First-principles data

Within transition-state theory on r2SCAN+rVV10, W(CO)6 adsorbed on a full inhibitor layer of butanethiol (bound by BuSH → C4H9S* + ½ H2; 6.1 per nm²), less one molecule per cell, on clean W(110) (slab cell with a surface area of 1.48 nm²) (remark: not checked against measurements; the reference layer relaxed to a lower form; with estimated vibrations) is found to have a Arrhenius activation energy of molecular desorption (250 °C) of 0.45 eV, a log10 of the prefactor of molecular desorption in s⁻¹ (250 °C) of 16.5, a log10 of the rate constant of molecular desorption in s⁻¹ (150 °C) of 11.2, a log10 of the rate constant of molecular desorption in s⁻¹ (250 °C) of 12.2 and a log10 of the rate constant of molecular desorption in s⁻¹ (350 °C) of 12.9.
The reaction O-[C6H12BO2]* + HfCl4 → O-HfCl3* + [C6H12BO2]Cl at a full inhibitor layer of pinacolborane (bound by HBpin + H* → BC6H12O2* + H2; 3.3 per nm²) on a-HfO2 with a surface OH coverage of 6.7 per nm² (slab cell with a surface area of 1.19 nm²) was studied in rev-vdW-DF2//r2SCAN+rVV10 (remark: not checked against measurements; a surface atom is drawn up, over an unknown barrier; an unconfirmed saddle; includes a rearrangement of the surface; one patch of a glass that a learned potential made; other bonds change too; the top may be a constrained point on the way into the layer), where its transition-state energy (relative to the separated reactants) equals 1.18 eV and its activation barrier (from the adsorbed state) equals 1.57 eV.